{"formula": "N diffusing outward at the Rh(100) surface", "case": "the most weakly bound atom of an adsorbed layer of 10.4 N atoms/nm² (6 per cell), with the others left on the surface, from its most stable site 2.15 to 4.3 Å deep to that up to 2.15 Å deep", "xc": "RPBE + harmonic transition-state theory on rescaled rev-vdW-DF2 geometries and vibrations", "remark": "not checked against measurements; a whole plane shifted sideways, so it may depend on the slab's size", "log10 k (k in s⁻¹) at 200 °C": 5.5, "log10 k (k in s⁻¹) at 300 °C": 6.8, "log10 k (k in s⁻¹) at 400 °C": 7.7}
{"formula": "inward diffusion of Si at the Al-terminated γ-TiAl(110) surface", "case": "indices of the four-atom cell, 1.5 Si atoms/nm², from its most stable site on the surface to that up to 2.15 Å deep", "xc": "rev-vdW-DF2 + harmonic transition-state theory", "remark": "not checked against measurements; metastable, as a structure with a displaced host atom lies lower; a whole plane shifted sideways, so it may depend on the slab's size; a lower route may have been missed; rough, as the saddle is mainly a motion of other atoms; the saddle leads to a state with a displaced host atom", "log10 k (k in s⁻¹) at 200 °C": -8.4, "log10 k (k in s⁻¹) at 300 °C": -4.8, "log10 k (k in s⁻¹) at 400 °C": -2.3}